DFT results

[r2SCAN+rVV10] Zr2SnO6 (P21/c): density = 6.18 g/cm3, signed distance to the hull of all other phases (positive above) = 21 meV per atom, atomization energy per atom = 6.78 eV per atom
[r2SCAN+rVV10] Hf2P (P-62m): density = 12.18 g/cm3, atomization energy per atom = 6.67 eV per atom, electronic density of states at the Fermi level N(EF) = 0.631 per eV per atom
[r2SCAN+rVV10] Mn5TeCl9 (P-3m1): density = 3.45 g/cm3, signed distance to the hull of all other phases (positive above) = 7 meV per atom, atomization energy per atom = 3.64 eV per atom
[r2SCAN] ordered TiGe₁.₅Si₀.₅F₉ (P1̄, no. 2): density = 2.82 g/cm3, signed distance to the hull of all other phases (positive above) = 26 meV per atom, atomization energy per atom = 4.72 eV per atom
[r2SCAN] SrMg₂RuH₈ (P3̄m1, no. 164): density = 3.33 g/cm3, signed distance to the hull of all other phases (positive above) = -19 meV per atom, atomization energy per atom = 3.02 eV per atom
[r2SCAN] ZnAl₂S₄ (zinc thioaluminate) (R3, no. 146): density = 2.18 g/cm3, atomization energy per atom = 3.93 eV per atom [measured: ZnAl2S4 (P63mc): density 2.6 g/cm³]
[r2SCAN] Ca₂CuIn (I4/mcm, no. 140): density = 4.01 g/cm3, signed distance to the hull of all other phases (positive above) = 62 meV per atom, atomization energy per atom = 2.93 eV per atom, electronic density of states at the Fermi level N(EF) = 0.62 per eV per atom
[r2SCAN+U] NiMoO₃ (P1, no. 1): density = 6.21 g/cm3, signed distance to the hull of all other phases (positive above) = 103 meV per atom